A freestanding 1.39-nm-thick (111)-oriented thin film of TiAl (space group P4/mmm, No. 123) (orientation relative to the four-atom cell axes, thickness of 6 atomic planes) was studied in r2SCAN meta-GGA (remark: a lower magnetic state may have been missed; magnetic here, unlike the bulk, perhaps spuriously), where its Fermi-level DOS per atom equals 0.583 states/(eV atom).
Within PBEsol on rescaled r2SCAN geometries, a free-standing 0.94 nm diameter [100] nanowire of PtAl2 (space group Fm-3m) (24 atoms per repeat, as Al16Pt8) is found to have a Fermi-level DOS per atom of 0.380 states/(eV atom).
Within PBEsol on rescaled r2SCAN geometries, a free-standing [100] nanowire (d = 0.93 nm) of Mo2N (space group I4_1/amd, No. 141) (24-atom Mo16N8 repeat unit) is found to have a Fermi-level DOS per atom of 0.586 states/(eV atom).
Randomly placed Cl atoms on Mo sites in Mo (space group Im-3m) (6.0 per 100 lattice sites) was studied in LDA on PBEsol geometries, where its Fermi-level DOS per atom equals 0.63 states/(eV atom).